When Ca<sub>2</sub>PdIn<sub>6</sub> (P-3m1, trigonal) is calculated with DFT (r2SCAN), the reflectance dip wavelength is 450 nm and the reflectance at the dip minimum is 56 %.
When Cs<sub>2</sub>Rb<sub>2</sub>BeSb<sub>2</sub> (R-3m, rhombohedral) is calculated with r²SCAN+rVV10 shifted to the HSE06 gap, the calculated onset energy in excess of the band gap E<sub>g</sub> is 0.43 eV, the E<sub>onset</sub> (direct absorption, α = 10/μm) is 2.48 eV, the direct absorption coefficient at 589 nm is 0.28 per μm and the limiting efficiency of a 0.5-micrometre-thick solar cell based on the direct absorption spectrum is 15.2 %.
When palmierite-type Ba<sub>3</sub>Nb<sub>2</sub>O<sub>8</sub> (R-3m, rhombohedral) is calculated with DFT (r2SCAN), the C<sub>11</sub> is 97.7 GPa, the C<sub>12</sub> is 43.3 GPa, the C<sub>13</sub> is 60.8 GPa, the C<sub>33</sub> is 180 GPa, the C<sub>44</sub> is 23.3 GPa and the C<sub>14</sub> is -4.7 GPa.
We ran r²SCAN+rVV10 on Cs<sub>2</sub>Ce<sub>2</sub>MgSe<sub>6</sub> (C2/m, monoclinic) and found that its calculated smallest direct gap is 1.25 eV.
We ran DFT (r2SCAN) on Ca<sub>4</sub>PtAg<sub>3</sub> (Pm, monoclinic) and found that its maximum ρλ over the transport axes is 23.0 ×10⁻¹⁶ Ω m².
We ran DFT (r2SCAN) on LaP6N12H4 (Aem2) and found that its atomic volume is 10.8 Å3/atom.
When Y2PdIn (P4/mmm) is calculated with DFT (r2SCAN), the atomic volume is 24.0 Å3/atom.
When Mn<sub>2</sub>Rh<sub>2</sub>O<sub>7</sub> (Fd-3m, cubic) is calculated with DFT (r2SCAN), the mean Mn spin magnetic moment including the spin polarization it induces is 2.99 μ_B.